Computed values

With r2SCAN with spin-orbit coupling, we obtain for AgInTe2 in Pmc21 a linear coefficient of the valence edge's spin splitting in r2SCAN of 0.09 eV Å and a valley splitting of the valence edge in r2SCAN of 0.000 meV. With r2SCAN with spin-orbit coupling, we obtain for ZnCuTeI in No. 156 a linear coefficient of the valence edge's spin splitting in r2SCAN of 0.06 eV Å and a valley splitting of the valence edge in r2SCAN of 0.000 meV.